Calculations on CaZnOSe in P63mc with SevenNet-0+D3(BJ) (machine-learned potential) yield a bulk modulus of 71 GPa.
With PBEsol, we obtain for LaGa4 in I4/mmm a V/N of 20 Å³ per atom.
Calculations on tetragonal iron orthotantalate (FeTaO4) in I-4m2, No. 119 (-1.2% (001) biaxial strain) with HSE06 yield a theoretical band-gap energy of 3.5 eV.
With PBEsol, we obtain for tetragonal Ta4NbMo7 in I4/mmm, No. 139 (remark: doubtful) an enthalpy of mixing ΔH_mix from the P4/mmm end members TaMo2 and TaNb2 of -33.80 meV per atom.